La(111) on MgCO3(10−14) (calcite structure) by r2SCAN+rVV10 -> spacing 2.53 Å